Co3Ru7 in C2/m, #12
functional: GGA-PBEsol
atomic volume: 12 Å3/atom